Computed values

At the r2SCAN level, YGe2 (Cmcm) shows an elastic stiffness constant C11 of 138 GPa, an elastic stiffness constant C12 of 61.9 GPa, an elastic stiffness constant C13 of 47.5 GPa, an elastic stiffness constant C22 of 95.7 GPa, an elastic stiffness constant C23 of 51.2 GPa and an elastic stiffness constant C33 of 169 GPa.
According to r2SCAN, C1 Y2 (#227) has a real part ε1 of the complex permittivity for 633 nm light of 7.5 and an imaginary part of the dielectric function at 633 nm of 10.
At the r2SCAN level, Zn3TeO6 (C2/c) shows a heat of formation of -1.47 eV per atom.
According to r²SCAN+rVV10, Cu1 F20 Sb2 Xe4 (#82) has an effective DOS Nv (T = 300 K) of 8.4e+20 cm^-3, an energy separation to the next valence band of the same spin of 0.89 eV and an energy distance to the opposite-spin VBM of 0.78 eV.
At the r²SCAN+rVV10 level, La4 P2 Sn1 (#63) shows an EF-referenced center of mass of the occupied Sn 5p partial DOS of -1.32 eV, a per-atom electron population of the occupied P(3p) states of 3.8 and an EF-referenced center of mass of the occupied P 3p partial DOS of -2.58 eV.
At the r2SCAN level, Hf2MnPt (P4/mmm) shows an average partial charge on hafnium by Bader partitioning of 1.46 e, an average partial charge on manganese by Bader partitioning of -1.07 e and an average partial charge on platinum by Bader partitioning of -1.84 e.
According to r²SCAN+rVV10, C6H4Ag2N4 (#14) has a heat of formation of 0.17 eV per atom.
According to r²SCAN+U, Mn1 O6 W1 Zn1 (#102) has a compression modulus of 212 GPa.
According to r2SCAN, Ba1 Ca3 Mg4 (#123) has an elastic stiffness constant C11 of 50.5 GPa, an elastic stiffness constant C12 of 0.4 GPa, an elastic stiffness constant C13 of 17.3 GPa, an elastic stiffness constant C33 of 32.1 GPa, an elastic stiffness constant C44 of 20.5 GPa and an elastic stiffness constant C66 of 4.3 GPa.
According to r2SCAN, Ag1 F6 Ta1 (#163) has a shortest Ta–F distance of 1.91 Å and a shortest Ag–F distance of 2.45 Å.
According to r2SCAN, Mo1 W14 Zr1 (#65) has an average partial charge on zirconium by Bader partitioning of 1.26 e, an average partial charge on tungsten by Bader partitioning of -0.09 e and an average partial charge on molybdenum by Bader partitioning of 0.06 e.
According to r²SCAN+rVV10 shifted to the HSE06 gap, Rh1 S4 Sb1 (#12) has a refractive index in the long-wavelength limit of 3.21, an electronic part of the relative permittivity (εel) of 10.3, a n at 589 nm of 4.19, a long-wavelength refractive-index anisotropy of 0.471, a birefringence at a wavelength of 589 nm of 0.687 and an E_onset (direct absorption, α = 1/μm) of 2.04 eV.